DFT results

| Compound | System | Method | Remark | Result |
|---|---|---|---|---|
| O-deficient site (V_O) with added F close to the a-Hf₀.₅Zr₀.₅O₂/a-SiO₂ interface | 1.2 Å into the a-Hf₀.₅Zr₀.₅O₂ from interface 1 | HSE06 | one site in one model; a nearby site is lower; a lower state of another sort isn't counted; a lower structure may be missing; not checked against measurements | energy change on passivation, atoms exchanged with F₂ molecules, Fermi level at midgap of amorphous Hf₀.₅Zr₀.₅O₂ (negative if exothermic) -4.51 eV; reaction energy of passivation by HF with release of 1/2 H₂, Fermi level at midgap of amorphous Hf₀.₅Zr₀.₅O₂ (negative = exothermic) -1.61 eV |
| defect complex of N_O and F near the interface of amorphous Al₂O₃ on amorphous InGaZnO₄ | 0.2 Å into the a-InGaZnO₄ from interface 1 | r²SCAN | one site in one model; includes a wider rearrangement of the stack; its depth differs with its charge; not checked against measurements | energy change on passivation, atoms exchanged with F₂ molecules, Fermi level at midgap of amorphous InGaZnO₄ (negative if exothermic) -3.52 eV; reaction energy of passivation by HF with release of 1/2 H₂, Fermi level at midgap of amorphous InGaZnO₄ (negative = exothermic) -0.70 eV |
| regular Ge-Ge bond with an added F atom near the GeO₂/Ge(001) interface | located in Ge, interface 1 at a distance of 1.1 Å | r²SCAN | one site in one model; not checked against measurements | ΔE_pass (molecular F₂ reference, E_F at Ge midgap, negative if exothermic) -2.58 eV; energy of passivation by HF with elimination of 1/2 H₂ (E_F midway between the Ge VBM and CBM, negative if exothermic) 0.24 eV |
| O-deficient site (V_O) with added F close to the a-La₂O₃/a-SiO₂ interface | 6.1 Å into the a-La₂O₃ from interface 1 | r²SCAN | one site in one model; a nearby site is lower; a lower state of another sort isn't counted; a lower structure may be missing; includes a wider rearrangement of the stack; not checked against measurements | energy change on passivation, atoms exchanged with F₂ molecules, Fermi level at midgap of amorphous La₂O₃ (negative if exothermic) -5.61 eV; reaction energy of passivation by HF with release of 1/2 H₂, Fermi level at midgap of amorphous La₂O₃ (negative = exothermic) -2.80 eV |
| •N≡Ga3 dangling bond with an added F, near the interface of Si₃N₄ on polar-face Al₀.₂₅Ga₀.₇₅N | 1.0 Å from the Si₃N₄/N-face Al₀.₂₅Ga₀.₇₅N(000-1) interface (interface 2), on the Al₀.₂₅Ga₀.₇₅N side | HSE06 | one site in one model; the site was built around H, so may be tight; a lower structure may be missing; the passivant doesn't stay bonded at the defect; the defect moves or rebonds away from this site; its depth differs with its charge; not checked against measurements | defect passivation energy with a reservoir of F₂ molecules and a mid-gap Fermi level in Al₀.₂₅Ga₀.₇₅N (negative for an exothermic reaction) -1.60 eV; passivation energy E_pass (HF in, 1/2 H₂ out, negative = exothermic) at midgap Fermi level of Al₀.₂₅Ga₀.₇₅N 1.30 eV |
| F-decorated O vacancy near the interface of Al₂O₃ with 4H-SiC(0001) | 0.8 Å into a-Al₂O₃ from interface 1, Al₂O₃/4H-SiC(0001) (Si face) | HSE06 | one site in one model; includes a wider rearrangement of the stack; not checked against measurements | passivation energy (negative if exothermic) relative to molecular F₂, for E_F at the 4H-SiC mid-gap -5.39 eV; passivation energy using HF, liberating 1/2 H₂, negative when exothermic, with E_F at gap centre of 4H-SiC -2.48 eV |
| vacancy on an O site with F incorporated, near the interface of Al₂O₃ on In₀.₅Ga₀.₅As(001) with As termination | depth 5.2 Å into a-Al₂O₃ above interface 1, the upper In₀.₅Ga₀.₅As(001) face with As termination | HSE06 | one site in one model; a lower structure may be missing; not checked against measurements | defect passivation energy with a reservoir of F₂ molecules and a mid-gap Fermi level in In₀.₅Ga₀.₅As (negative for an exothermic reaction) -5.23 eV; passivation energy E_pass (HF in, 1/2 H₂ out, negative = exothermic) at midgap Fermi level of In₀.₅Ga₀.₅As -2.32 eV |
| V_O + F near the interface of m-HfO₂(001) on amorphous SiO₂ | defect depth 1.5 Å from interface 1, host m-HfO₂ | r²SCAN | one site in one model; a lower state of another sort isn't counted; not checked against measurements | passivation reaction energy (negative if exothermic) exchanging atoms with F2 molecules (Fermi level at mid-gap of monoclinic HfO2) -6.37 eV; passivation reaction energy (negative if exothermic) from HF, releasing 1/2 H2 (Fermi level at mid-gap of monoclinic HfO2) -3.56 eV |